DFT results

Within PET-OMat-S (machine-learned potential), trigonal Sb₂SrZn₂ (P-3m1, No. 164) is found to have an energy of formation of -0.47 eV per atom.